First-principles data

scandium orthoarsenate (ScAsO4) (Cmmm)
functional: r²SCAN
bulk modulus: 206 GPa

vanadium phosphorus trisulfide (VPS3) (C2/m), temperature: 300
functional: Boltzmann equation in r²SCAN+rVV10
remark: without scattering by spins
mean lattice thermal conductivity in r2SCAN with dispersion forces at 300 K: 19.6 W/(m K)
lattice thermal conductivity in its worst direction at 300 K by the Boltzmann equation in r2SCAN: 2.42 W/(m K)
ratio of the best direction's lattice thermal conductivity to the worst's at 300 K by the Boltzmann equation in r2SCAN: 12.10

scandium orthotantalate (ScTaO4) (I41/a)
functional: r²SCAN
formation energy: -3.43 eV per atom

LiBiSe2 (R-3m)
functional: HSE06
formation energy: -0.77 eV per atom

GaGd3O6 (Cmc21)
functional: r²SCAN
shear modulus: 62 GPa
Young's modulus: 163 GPa

K2Se2 (P-62m)
functional: r²SCAN+rVV10
net magnetic moment: 0.00 μB per atom

Ti2ScB2N2 (R-3m)
functional: r²SCAN
shear modulus: 217 GPa
Young's modulus: 507 GPa

ErCsO2 (Pbca)
functional: r²SCAN+rVV10
density: 6.18 g/cm³
energy above competing phases: 91 meV/atom

Ni3Cu (Pm-3m)
functional: r²SCAN
volume: 10.7 Å³ per atom

CdRu4Ta2Ge (I41/amd)
functional: r²SCAN+rVV10
density: 13.19 g/cm³
cohesive energy: 6.50 eV/atom
states at Fermi level: 0.049 per eV per atom

chalcopyrite ZnSiSb2, (101) facet
functional: r²SCAN
surface energy: 0.58 J/m²

MoOS (R3m)
functional: r²SCAN+rVV10
bulk modulus: 83 GPa

Mn9CoZn2N12 (P3m1)
functional: r²SCAN
density: 5.39 g/cm³
energy above competing phases: 123 meV/atom
cohesive energy: 4.25 eV/atom
states at Fermi level: 0.29 per eV per atom

V4SrO9 (P4/n), temperature: 300
functional: Boltzmann equation in PET-OMat, on a structure that the potential relaxed and DFT didn't
remark: without scattering by spins
lattice thermal conductivity along b at 300 K by the Boltzmann equation in a learned potential: 5.61 W/(m K)
lattice thermal conductivity along c at 300 K by the Boltzmann equation in a learned potential: 2.73 W/(m K)

Be2Zn3S5 (I-4m2)
functional: HSE06
volume: 17.6 Å³ per atom

CdSb2 (I4122)
functional: r²SCAN+rVV10
density: 6.27 g/cm³
energy above competing phases: 20 meV/atom
cohesive energy: 2.34 eV/atom